{"formula": "Pt3Pd9Hf2Sc2", "sg": "I4/mmm", "xc": "PBEsol", "V/N [Å3/atom]": 15.4}
{"formula": "ZrRb2Cl4Br2", "sg": "I4/m", "xc": "HSE06", "unit-cell parameter a [angstrom]": 7.437, "c [angstrom]": 10.88, "crystal density [g/cc]": 3.112, "mean nearest-neighbour (NN) spacing [angstrom]": 2.726, "mean Rb–neighbor distance (12 nearest neighbors) [angstrom]": 3.776}
{"formula": "ordered In0.5Al0.5As(11-20)", "sg": "P3m1", "case": "slab thickness = 8.3 Å", "xc": "LDA", "remark": "doubtful: it includes the strain energy of another functional's geometry", "surface energy σ [J m-2]": 0.65}
{"formula": "EuKSiS4", "sg": "P21/m", "case": "neutral silicon vacancy, 28-atom supercell, elemental reference states", "xc": "HSE06", "remark": "doubtful: it includes the strain energy of another functional's geometry", "E_f [eV]": 3.62}
{"formula": "NaBa3N", "sg": "P63/mmc", "xc": "PBEsol", "mean density of states in a window of roughly ±0.4 eV centred on EF [states/eV per atom]": 0.821}
{"formula": "Ga2Zn2YSr", "sg": "C2/m", "case": "substitutional tantalum on the strontium site, 1/4 substitution", "xc": "r²SCAN", "mean density of states in a window of roughly ±0.4 eV centred on EF [states/eV per atom]": 0.315}
{"formula": "Mg3AuZn2", "sg": "P4/mmm", "xc": "PET-OMat-S (machine-learned potential)", "E_form [eV atom⁻¹]": -0.27}
{"formula": "Mn3Co3Si2", "sg": "R3m", "xc": "PBEsol+DMFT", "max. long-lived d moment (PM state) [μ_B]": 3.273, "largest instantaneous d-shell magnetic moment [μ_B]": 3.483}
{"formula": "Cu3Pd", "sg": "P63/mmc", "xc": "rev-vdW-DF2", "mean density of states in a window of roughly ±0.4 eV centred on EF [states/eV per atom]": 0.356}
{"formula": "CuBC4N4", "sg": "P-43m", "xc": "LDA+U", "calculated widest DOS gap near the Fermi level EF [eV]": 4.153, "calculated HOMO-LUMO energy gap ΔEHL [eV]": 4.153}
{"formula": "BaSr2Zn", "sg": "C2/m", "case": "neutral Zn vacancy, 32-atom cell", "xc": "PBEsol", "mean density of states in a window of roughly ±0.4 eV centred on EF [states/eV per atom]": 1.054}
{"formula": "AlMn2Cr", "sg": "P4/mmm", "case": "substitutional gallium on the aluminum site, 12.5% Ga substitution", "xc": "r²SCAN", "remark": "doubtful", "unit-cell parameter a [angstrom]": 3.106, "c [angstrom]": 5.953, "average distance from the dopant site to its 14 nearest neighbors [angstrom]": 2.846, "per-atom volume change ΔV/V0 [%]": 0.025}
{"formula": "Gadox (Gd2O2S)", "case": "(10-11) slab, slab thickness = 11.8 Å", "xc": "HSE06", "E_vac − E_VBM [eV]": 2.41}
{"formula": "double perovskite WCdBa2O6", "case": "substitutional lithium on the cadmium site, 1/4 substitution", "xc": "r²SCAN", "remark": "doubtful", "total magnetic moment per cell [μ_B]": 1}
{"formula": "RuV15", "sg": "Pm-3m", "case": "neutral vanadium vacancy (site 2 of 4), 32-atom simulation cell", "xc": "PBEsol", "mean density of states in a window of roughly ±0.4 eV centred on EF [states/eV per atom]": 1.373}
{"formula": "GaCoTaLi", "sg": "F-43m", "case": "substitutional molybdenum on the tantalum site, 1/8 substitution", "xc": "LDA", "remark": "doubtful: it includes the strain energy of another functional's geometry", "substitutional energy [eV]": 1.45}